Computed values

Crystal; Symmetry; Theory; Result
HfDy2Li2S6; #12; r2SCAN; "hole mass (at 5° from the normal to the ab plane) 0.50 m_e; hole mass (along b) 2.0 m_e; hole mass (at 5° from a) 2.0 m_e"
CdKRb2Br5; #140; r²SCAN+rVV10; "hole mass (in the ab plane) 3.9 m_e; hole mass (along c) 7.9 m_e"
Dy2O6S; #15; r2SCAN; "hole mass (along b) 1.3 m_e; hole mass (along c) 2.0 m_e"
AlNaGeSe3; #11; r²SCAN+rVV10; "hole mass (along b) 0.34 m_e; hole mass (at 20° from [10−1]) 2.6 m_e; hole mass (at 5° from [101]) 4.8 m_e"